crystal; symmetry; method; result
SrFe2F6; No. 12; r2SCAN+U; "nearest neighbours (Fe–F) 1.97 Å; nearest neighbours (Sr–F) 2.43 Å"
Cs5HBr4; No. 139; r2SCAN+rVV10; hole mass (in the ab plane) 1.6 m_e
YNbPt6; No. 123; r²SCAN; "shear modulus 99.6 GPa; Young's modulus 260 GPa; Poisson ratio 0.30; density 17.1 g/cm³; hydrostatic bulk modulus 221 GPa; universal anisotropy index 0.14"
Y6CoRh5; Cmmm; r²SCAN; "log moment slope with log volume 1.99; hydrostatic bulk modulus 108 GPa"
La2Zn5Ge3; No. 72; r²SCAN; "electrons per atom (filled shells, Ge 4s) 1.5; band centre from the Fermi level (filled shells, Ge 4s) -9.11 eV; electrons per atom (filled shells, Ge 4p) 3.5; band centre from the Fermi level (filled shells, Ge 4p) -3.32 eV"
Mg8CuAu2; No. 71; r²SCAN; "colour CIELAB (L*) 88; colour CIELAB (a*) -2; colour CIELAB (b*) -2; colour CIELAB (C*) 3"
Sr3Pd2Ag4; No. 12; r²SCAN; "shear modulus 17.9 GPa; Young's modulus 47.8 GPa; Poisson ratio 0.33; density 6.61 g/cm³; hydrostatic bulk modulus 42.5 GPa; universal anisotropy index 0.63"
Zr2CuAs4; No. 115; r²SCAN; volume 18.6 Å³/atom
K2Pb3Cl8; No. 12; r2SCAN+rVV10; "mean Bader charge (K) 0.88 e; mean Bader charge (Pb) 1.32 e; mean Bader charge (Cl) -0.72 e"
Sr3Rh2; No. 65; r²SCAN; "log moment slope with log volume -0.32; hydrostatic bulk modulus 32.1 GPa"
BaLaFeTiO6; No. 216; r2SCAN+U shifted to the HSE06 gap; "refractive index at long wavelengths 2.27; electronic permittivity 5.13; refractive index at 589 nm 2.35; Abbe number 19; onset of direct absorption at 1 per μm 3.44 eV; calculated onset above band gap 0.09 eV"
TlYFeCl6; No. 5; r2SCAN+U+rVV10; magnetic moment 0.44 μB/atom
SmNiP; No. 194; r²SCAN; "elastic constant (C11) 231 GPa; elastic constant (C12) 96.9 GPa; elastic constant (C13) 90.3 GPa; elastic constant (C33) 156 GPa; elastic constant (C44) 68.1 GPa"
Ca2Au3Ga4Bi; No. 115; r²SCAN; "width of hyperbolic range 0.00 eV; mean interband ε2 from 800 to 2500 nm 45"
Na3Sc3ZrTe8; No. 166; r2SCAN+rVV10; "mean Bader charge (Na) 0.85 e; mean Bader charge (Sc) 1.71 e; mean Bader charge (Zr) 1.86 e; mean Bader charge (Te) -1.19 e"
MgAg2In; No. 123; r²SCAN; "mean Bader charge (Mg) 1.58 e; mean Bader charge (Ag) -0.85 e; mean Bader charge (In) 0.12 e"
Nb2SnC; C2/m; r²SCAN; "permittivity at 633 nm (ε1) 1.2; permittivity at 633 nm (ε2) 15"
MnCu3Zn12; P4/mmm; r²SCAN; volume 13.3 Å³/atom
Y2C; No. 194; r²SCAN; "permittivity at 633 nm (ε1) 6.9; permittivity at 633 nm (ε2) 9.6"
AgBiPtS3; No. 19; HSE06; "calculated least direct gap 1.51 eV; calculated band gap with spin-orbit coupling 1.18 eV; calculated least direct gap with spin-orbit coupling 1.18 eV"
AmI3O9; No. 14; r²SCAN; "electron density of states mass 13 m_e; effective density of conduction states at 300 K 1.1e+21 per cm³; distance to the next conduction band of its spin 0.00 eV; distance to the conduction bottom of the other spin 1.59 eV; hole density of states mass 14 m_e; effective density of valence states at 300 K 1.3e+21 per cm³"
SrCo2Ga2B; No. 123; r²SCAN; "field gradient Vzz (B) 1.88 ×10²¹ V/m²; field gradient's asymmetry (B) 0.00; quadrupole coupling size (B) 1.84 MHz; highest NQR line (B) 0.922 MHz"
CuOsO4; No. 13; r²SCAN; "nearest neighbours (Os–O) 1.80 Å; nearest neighbours (Cu–O) 2.00 Å"
CrIr; No. 62; r²SCAN; "mean Bader basin volume (Cr) 9.6 Å³; mean Bader basin volume (Ir) 17.6 Å³"